{"compound": "trilithium niobate", "space_group": "I4/mmm, tetragonal", "system": "at a pressure of 6 GPa", "method": "DSH", "calculated minimum direct band gap [eV]": 3.569}
{"compound": "CaCuFTe", "space_group": "P4/nmm, tetragonal", "method": "HISS+SOC", "calculated minimum direct band gap [eV]": 2.872}
{"compound": "Al2NP", "space_group": "Cm", "system": "-2% uniaxial strain along [100]", "method": "SCAN", "calculated minimum direct band gap [eV]": 0.579}
{"compound": "GaAl2Sb3", "space_group": "P3m1", "method": "RS-DDH", "calculated minimum direct band gap [eV]": 0.906}